| Formula | Case | Functional | Minimum Ta-W distance [angstrom] | Tantalum solute charge by Bader partitioning [e] | Grain boundary expansion relative to the clean boundary, measured along the boundary normal [angstrom] |
|---|---|---|---|---|---|
| bcc W Σ9 (114)[1-10] symmetrical tilt grain boundary containing Ta | substitutional (W replaced), solute loading 1.17 atoms per nm² | r2SCAN meta-GGA | 2.73 | 1.05 | 0.01 |